DFT results

SiOCN (amorphous, 11 at% H, model formula Si40O40N18C10H14), reaction Si-N + CH3OH → Si-OCH3 + H-N of one molecule with one Si-N bond, at one 1.74 Å bond picked as typical, with the attacked Si bonded to 2 O and 2 N, and the leaving N to 3 Si at angles of 107° and 124° to the bond, at the transition state
functional: r²SCAN+rVV10
remark: the glass is a bond-switching model
Bader effective charge of the Si being attacked: 3.17 e
QTAIM charge of the leaving N atom: -2.21 e
Bader charge of the oxygen from the molecule: -1.27 e
partial charge (Bader) on the transferred H: 0.56 e

hydrogenated amorphous silicon, with 10% H (modelled as H12Si108), reaction Si-H + CH3OH → Si-OCH3 + H2 of one molecule with one Si-H bond, at one 1.5 Å bond picked as typical, with the attacked Si bonded to H at 1.50, Si at 2.38, Si at 2.39 and Si at 2.41 Å, and the leaving H to 1 Si, with the molecule beside it, before it reacts
functional: r²SCAN+rVV10
remark: a learned potential made the glass
Bader effective charge of the Si being attacked: 0.59 e
QTAIM charge of the leaving H atom: -0.64 e
Bader charge of the oxygen from the molecule: -1.18 e
partial charge (Bader) on the transferred H: 0.59 e

hydrogenated amorphous silicon carbide (SiC:H) with 42% H (modelled as Si40C44H60), reaction Si-C + HBr → Si-Br + H-C of one molecule with one Si-C bond, at one 1.9 Å bond picked for a low transition state, with the attacked Si bonded to 4 C, and the leaving C to 4 Si at angles of 84°, 104° and 136° to the bond, in the product
functional: r²SCAN+rVV10
remark: the glass is a bond-switching model
Bader effective charge of the Si being attacked: 2.66 e
QTAIM charge of the leaving C atom: -2.09 e
Bader charge of the bromine from the molecule: -0.65 e
partial charge (Bader) on the transferred H: 0.00 e